First-principles data

PdCo2NiO4 (P2/m), -2.25% biaxial strain in the (100) plane by PBE (remark: doubtful) → density of electronic states g(E) within roughly 0.2 eV on either side of the Fermi level 0.264 states/eV per atom
ordered Ba1.5Sr0.5Bi (Immm), -0.75% biaxial strain in the (010) plane by PBE → density of electronic states g(E) within roughly 0.2 eV on either side of the Fermi level 0.493 states/eV per atom, energy difference ΔE with respect to the unstrained lattice 0.863 meV per atom, avg. in-plane stress (+ = tension) -0.370 GPa
Ca2BiTaO6 (P4/mmm) by PBE (remark: doubtful) → density of electronic states g(E) within roughly 0.2 eV on either side of the Fermi level 0.101 states/eV per atom
MnTa (Cmmm) by LDA → density of electronic states g(E) within roughly 0.2 eV on either side of the Fermi level 1.111 states/eV per atom, average band velocity magnitude at EF 3.595 10⁵ m/s, max. atomic spin moment ms 0.000 Bohr magnetons
LiFeS2 (P-3m1), +5.4% shear strain between [0001] and [1-100] by LDA → density of electronic states g(E) within roughly 0.2 eV on either side of the Fermi level 0.884 states/eV per atom, average band velocity magnitude at EF 1.428 10⁵ m/s, spin polarisation near the Fermi level -76.98 %, max. atomic spin moment ms 0.849 Bohr magnetons, energy difference ΔE with respect to the unstrained lattice 5.780 meV per atom, shear stress τ 2.505 GPa
ZrRuBi (P-62m) by SCAN → density of electronic states g(E) within roughly 0.2 eV on either side of the Fermi level 0.611 states/eV per atom
CaPb3 (Pm-3m) by LDA (remark: doubtful) → density of electronic states g(E) within roughly 0.2 eV on either side of the Fermi level 0.318 states/eV per atom, average band velocity magnitude at EF 5.740 10⁵ m/s
CaPdOS (Pmmm) by PBE → density of electronic states g(E) within roughly 0.2 eV on either side of the Fermi level 0.641 states/eV per atom, average band velocity magnitude at EF 2.862 10⁵ m/s
ThSbTe (P4/nmm), +2% biaxial strain in the (100) plane by LDA (remark: doubtful) → density of electronic states g(E) within roughly 0.2 eV on either side of the Fermi level 0.508 states/eV per atom
HfCoNiSi2 (I-4m2) by PBEsol → density of electronic states g(E) within roughly 0.2 eV on either side of the Fermi level 0.705 states/eV per atom, spin polarisation near the Fermi level 5.27 %, max. atomic spin moment ms 0.253 Bohr magnetons
LaAu3SiAl (P2/m), -4.5% uniaxial strain along [100], other dimensions held by PBE → density of electronic states g(E) within roughly 0.2 eV on either side of the Fermi level 0.364 states/eV per atom, energy difference ΔE with respect to the unstrained lattice 22.71 meV per atom, uniaxial tensile stress (negative in compression) -8.601 GPa
CuPt-ordered Ga2AsSb (R3m) by LAK (remark: doubtful) → density of electronic states g(E) within roughly 0.2 eV on either side of the Fermi level 0.009 states/eV per atom
Ni2AgSn (Fm-3m), -1.5% uniaxial strain along [111] by LDA → density of electronic states g(E) within roughly 0.2 eV on either side of the Fermi level 0.536 states/eV per atom, average band velocity magnitude at EF 6.402 10⁵ m/s, energy difference ΔE with respect to the unstrained lattice 2.243 meV per atom, uniaxial tensile stress (negative in compression) -3.636 GPa
ordered Hf0.5Ti0.5WSi2 (Pm) by PBE → density of electronic states g(E) within roughly 0.2 eV on either side of the Fermi level 0.337 states/eV per atom
ordered Ba0.5Sr0.5RuO3 (P4/mmm), +2% uniaxial strain along [110] by LAK → density of electronic states g(E) within roughly 0.2 eV on either side of the Fermi level 0.262 states/eV per atom, spin polarisation near the Fermi level -66.65 %, max. atomic spin moment ms 1.445 Bohr magnetons
FeNi3B4 (Cm) by r2SCAN → density of electronic states g(E) within roughly 0.2 eV on either side of the Fermi level 0.329 states/eV per atom, spin polarisation near the Fermi level -11.59 %, max. atomic spin moment ms 1.487 Bohr magnetons
CoNi2Ge6 (I4/mmm), on the lattice of CoNi2Si6 by PW91 → density of electronic states g(E) within roughly 0.2 eV on either side of the Fermi level 0.244 states/eV per atom
SrCu2N2 (P2/m), -0.75% biaxial strain in the (010) plane by PBEsol → density of electronic states g(E) within roughly 0.2 eV on either side of the Fermi level 0.706 states/eV per atom, energy difference ΔE with respect to the unstrained lattice 1.063 meV per atom, avg. in-plane stress (+ = tension) -1.478 GPa
BaBiS2Br (I4mm) by PBE+D3(BJ) → density of electronic states g(E) within roughly 0.2 eV on either side of the Fermi level 0.229 states/eV per atom, elastic stiffness coefficient c11 53.35 GPa, elastic stiffness coefficient c12 36.82 GPa, elastic stiffness coefficient c13 7.57 GPa, elastic stiffness coefficient c33 33.11 GPa, elastic stiffness coefficient c44 -7.84 GPa
Au3Sn (Fm-3m) by PBEsol → density of electronic states g(E) within roughly 0.2 eV on either side of the Fermi level 0.218 states/eV per atom
Ba2MnFeO6 (P4/mmm) by PBEsol → density of electronic states g(E) within roughly 0.2 eV on either side of the Fermi level 0.340 states/eV per atom, spin polarisation near the Fermi level 53.19 %, max. atomic spin moment ms 2.894 Bohr magnetons
Zr3Ag (Pm-3m), -0.5% biaxial strain in the (001) plane by r2SCAN → density of electronic states g(E) within roughly 0.2 eV on either side of the Fermi level 1.326 states/eV per atom, average band velocity magnitude at EF 2.702 10⁵ m/s, energy difference ΔE with respect to the unstrained lattice 0.408 meV per atom, avg. in-plane stress (+ = tension) -0.571 GPa
HfNb2N3 (P-3m1), on the lattice of HfZr2N3 by PBEsol → density of electronic states g(E) within roughly 0.2 eV on either side of the Fermi level 0.458 states/eV per atom
rock salt scandium nitride (Fm-3m), +1.12% shear strain between [110] and [001] by PBE → density of electronic states g(E) within roughly 0.2 eV on either side of the Fermi level 0.023 states/eV per atom
TaNbC2 (R-3m), +2.25% uniaxial strain along [0001] by PBEsol → density of electronic states g(E) within roughly 0.2 eV on either side of the Fermi level 0.339 states/eV per atom, average band velocity magnitude at EF 7.524 10⁵ m/s, energy difference ΔE with respect to the unstrained lattice 7.686 meV per atom, uniaxial tensile stress (negative in compression) 10.12 GPa
SnSi4C3Ge2 (I-4m2) by PBE → density of electronic states g(E) within roughly 0.2 eV on either side of the Fermi level 0.141 states/eV per atom
TiReSe4 (P-6m2), at 1.5 GPa by PBEsol → density of electronic states g(E) within roughly 0.2 eV on either side of the Fermi level 0.744 states/eV per atom
Ti3CoPd2Ge3 (Amm2), +1% uniaxial strain along [001] by r2SCAN → density of electronic states g(E) within roughly 0.2 eV on either side of the Fermi level 0.698 states/eV per atom, energy difference ΔE with respect to the unstrained lattice 0.645 meV per atom, uniaxial tensile stress (negative in compression) 1.508 GPa
Li2RhAl (F-43m) by PBE → density of electronic states g(E) within roughly 0.2 eV on either side of the Fermi level 0.328 states/eV per atom, average band velocity magnitude at EF 7.887 10⁵ m/s
Pb2BiNbO6 (P4/mmm), on the lattice of Ba2BiNbO6 by optB86b-vdW → density of electronic states g(E) within roughly 0.2 eV on either side of the Fermi level 0.171 states/eV per atom
V4Zn5 (I4/mmm), +1.6% biaxial strain in the (001) plane, other dimensions held by WC → density of electronic states g(E) within roughly 0.2 eV on either side of the Fermi level 0.696 states/eV per atom
Ce2AuO4 (I4/mmm) by WC → density of electronic states g(E) within roughly 0.2 eV on either side of the Fermi level 1.686 states/eV per atom, spin polarisation near the Fermi level 88.61 %, max. atomic spin moment ms 0.709 Bohr magnetons